HSE06 hybrid DFT gives a W-for-As substitution (W_{As}) in monoclinic As2Se3 (on the 4e site with 3 Se neighbours at a mean 2.43 Å) a minimum W–Se interatomic distance in charge state -1 of 2.39 Å and an off-center displacement of W (charge state -1) of 0.90 Å.